Computed values

compound & method & remark & 0 K thermochemical threshold energy [eV] \\
\hline
gas-phase ion-pair formation e⁻ + ZnEt(iPr) → Zn(iPr)⁺ + C2H5⁻ + e⁻ & B2GP-PLYP-D3(BJ)//ωB97X-D3(BJ) & not checked against measurements & 9.69 \\